Computed values

the gas-phase reaction Y(NHMe)3 → YH(NHMe)2 + HN=CH2 was studied in ωB97M-V//PBE0-D3(BJ) (remark: not checked against measurements; the saddle lies below the separated products), where its enthalpy of activation at 298 K (one step) equals 113.8 kJ mol⁻¹, its Gibbs free energy of activation at 298 K and 1 bar (one step) equals 115 kJ mol⁻¹, its Gibbs free energy of activation at 500 K and 1 bar (one step) equals 116 kJ mol⁻¹ and its Gibbs free energy of activation at 700 K and 1 bar (one step) equals 116 kJ mol⁻¹. the gas-phase reaction SiI3OCH(CH2N(CH3)2)(CH3) → CH3N(CH3)CH2CHCH2 + SiI3OH was studied in CCSD(T)//PBE0-D3(BJ) (remark: the same calculation in ωB97M-V missed its lab check on main-group barriers), where its activation enthalpy at 298 K (one step) equals 227.2 kJ mol⁻¹. the gas-phase abstraction Ru(CH2CHCHCH2)(PhEt) + CH3 → Ru(cyclo[C(CHCH3)CHCHCHCHCH])(CH2CHCHCH2) + CH4 (PhEt: ethylbenzene) was studied in ωB97M-V//ωB97X-D3(BJ) (remark: this method missed its lab check on activation energies), where its 298 K activation enthalpy for the doublet channel measured from the separated-reactant asymptote equals 38.2 kJ mol⁻¹. Within ωB97M-V//PBE0-D3(BJ), the gas-phase reaction Ge2H6 + H2O → GeH3(OH) + GeH4 (remark: not checked against measurements; the barrier from the reactants' complex may be much higher) is found to have a one-step barrier height in enthalpy at 298 K with respect to the free reactants of 189.1 kJ mol⁻¹, a single-step activation free energy from separated reactants at 298 K and 1 bar of 226 kJ mol⁻¹, a single-step activation free energy from separated reactants at 500 K and 1 bar of 252 kJ mol⁻¹ and a single-step activation free energy from separated reactants at 700 K and 1 bar of 278 kJ mol⁻¹. Within CCSD(T)//PBE0-D3(BJ), the gas-phase reaction AlMe2(iPr) → AlHMe2 + propene (remark: the same calculation in ωB97M-V missed its lab check) is found to have an enthalpy of activation at 298 K (one step) of 127.4 kJ mol⁻¹. Within CCSD(T)//ωB97M-V, the gas-phase reaction AsH2Br → AsH + HBr (remark: not checked against measurements; the products need a change of spin) is found to have an enthalpy of activation at 298 K (one step) of 237.2 kJ mol⁻¹. the gas-phase reaction BHF2 → BF + HF was studied in r²SCAN-D4//PBE0-D3(BJ) (remark: the same calculation in ωB97M-V missed its lab check on main-group barriers), where its activation enthalpy at 298 K (one step) equals 411.3 kJ mol⁻¹. the silylation channel of the gas-phase MoO2Cl2 + SiH2Cl2 reaction leading to MoO2(SiHCl2)Cl + HCl was studied in PW6B95-D3(BJ)//ωB97X-D3(BJ) (remark: not checked against measurements), where its activation enthalpy ΔH‡ at 298 K for the singlet pathway from isolated reactants equals 161.8 kJ mol⁻¹. the gas-phase reaction SeI2 + H2O → SeI(OH) + HI was studied in r²SCAN-D4//PBE0-D3(BJ) (remark: not checked against measurements; the barrier from the reactants' complex may be much higher), where its one-step barrier height in enthalpy at 298 K with respect to the free reactants equals 103.8 kJ mol⁻¹. the gas-phase reaction SiH3(OiPr) → SiH2 + iPrOH was studied in ωB97M-V//PBE0-D3(BJ) (remark: not checked against measurements), where its enthalpy of activation at 298 K (one step) equals 312.8 kJ mol⁻¹, its Gibbs free energy of activation at 298 K and 1 bar (one step) equals 314 kJ mol⁻¹, its Gibbs free energy of activation at 500 K and 1 bar (one step) equals 314 kJ mol⁻¹ and its Gibbs free energy of activation at 700 K and 1 bar (one step) equals 314 kJ mol⁻¹. the gas-phase reaction CH3CH(OH)CH2NCH2 → CH2CHCH2NCH2 + H2O was studied in r²SCAN+rVV10//PBE0-D3(BJ) (remark: the same calculation in ωB97M-V missed its lab check on main-group barriers), where its activation enthalpy at 298 K (one step) equals 255.1 kJ mol⁻¹. PtCl2(CO) + CH3CH2I → Pt(C2H5)Cl2I(CO) (gas phase, oxidative addition) was studied in r²SCAN-D4//ωB97X-D3(BJ) (remark: the same calculation in ωB97M-V missed its lab check on activation energies; backside and radical paths weren't searched), where its activation enthalpy ΔH‡ at 298 K for the singlet pathway from isolated reactants equals -5.9 kJ mol⁻¹.